Calculated properties

Cd3MgZn2Se5Te in Cm | MS0 (remark: doubtful: it includes the strain energy of another functional's geometry) | ΔE_mix vs. Cm Cd3Zn3Se5Te and Cm Cd3Mg3Se5Te -9.738 meV per atom
Cd3Mg2ZnSe5Te in Cm, No. 8 | DFT-PBEsol | ΔE_mix vs. Cm Cd3Zn3Se5Te and Cm Cd3Mg3Se5Te 9.681 meV per atom